Computed values

compound; functional; remark; result
reaction NiCp(NO)(g) + 5/2 H2(g) → Ni(s) + 5/2 C2H4(g) + NO(g); rev-vdW-DF2; this method missed its lab check, putting depositions too far uphill; "reaction energy without zero-point or thermal corrections 0.91 eV; ΔG at 200 °C with each gas at 1 bar 0.76 eV; ΔG at 300 °C with each gas at 1 bar 0.67 eV; ΔG at 400 °C with each gas at 1 bar 0.59 eV"
the reaction CH3CHCH2* → CH3CCH2* + H* on Al-terminated NiAl(100); harmonic transition-state theory on r2SCAN+rVV10//rev-vdW-DF2; the same calculation in rev-vdW-DF2 missed its lab check on barriers; "log10 k_fwd (s⁻¹) at 200 °C 2.5; log10 k_fwd (s⁻¹) at 300 °C 4.4; log10 k_fwd (s⁻¹) at 400 °C 5.7; log10 of the site-normalized backward rate constant in s⁻¹ at unit coverages, 300 °C 3.6; log10 of the reactive sticking coefficient at 300 °C 0.0"